Simulation summary

Q: What does rev-vdW-DF2 give for SiH3SiHSiH3 adsorbed on the Si-terminated (10-12) face of TaSi2 after preadsorption of 7.9 CH3 species per nm² (supercell area of 1.53 nm²) (remark: the surface itself rearranges; the layer rearranges into a higher form than its reference, and a lower one may exist; an adsorbed state may be short-lived; the layer has a lower arrangement that the search missed)?
A: The minimum Si(ads)-Si(surf) bond distance is 2.38 Å, the shortest Si–Ta bond length between adsorbate and surface is 2.62 Å, the shortest H–Ta bond length between adsorbate and surface is 1.85 Å, the maximum Si-H bond length within the adsorbate is 1.86 Å and the Si-Si bond length of the adsorbed species is 2.35 Å.